DFT results

Calculations on Si diffusion along the Σ7 (21-30)[0001] symmetric tilt grain boundary in hcp Ru with r²SCAN (remark: this method missed its lab check; may depend on the cell's width) yield a migration barrier of the Si interstitial or interstitialcy (along [4-510]) of 3.48 eV.